Simulation summary

## Mg9InSn2 [P4/mmm], Tl substituting for In, 1 in 4
r2SCAN results
substitution energy: 0.24 eV

## hexagonal MgB2, Bi-on-Mg substitution, substitution level 1/8
r²SCAN-L results
substitution energy: 4.02 eV

## tetragonal Mo5Ta4Ti [P4/mmm], vanadium-on-Ti substitution, substitution level 1/4
r2SCAN results
substitution energy: -0.12 eV

## monoclinic Ag5IrCa6 [C2/m], Pt-on-Ag substitution (next to 8 Ca), substitution level 1/15
PBEsol results
substitution energy: -1.11 eV

## trigonal CdNa2STe [P3m1], Zn-on-Cd substitution, substitution level 1/9
HSE06 results
substitution energy: -0.03 eV

## hexagonal Ga2Ir [P-62m], Sn-on-Ga substitution (12-fold site), substitution level 1/18
r2SCAN results
substitution energy: 1.04 eV

## tetragonal GaRh3Y2Ge4 [P-4m2], In-on-Ga substitution, substitution level 1/4
r2SCAN results
substitution energy: 0.33 eV

## monoclinic WYN3 [Pm], S-on-N substitution (site 2 of 3), substitution level 1/21
SevenNet-0 (machine-learned potential) results
remark: doubtful
substitution energy: 0.16 eV

## hexagonal Ca3SiO5 [P63mc], F-on-O substitution (site 3 of 3), substitution level 1/20
PBEsol results
substitution energy: 2.07 eV

## TiSn3S6Se2 [C2], Te substituting for Se, 1 in 4
AM05 results
remark: doubtful: it includes the strain energy of another functional's geometry
substitution energy: 0.58 eV

## trigonal Al6Cu2Ru [P-3m1], Ag-on-Cu substitution, substitution level 1/8
WC results
remark: doubtful: it includes the strain energy of another functional's geometry
substitution energy: 0.35 eV

## monoclinic CaBa2B2S6 [C2/m], Se-on-S substitution (site 1 of 2), substitution level 1/18
SevenNet-l3i5 (machine-learned potential) results
substitution energy: 0.44 eV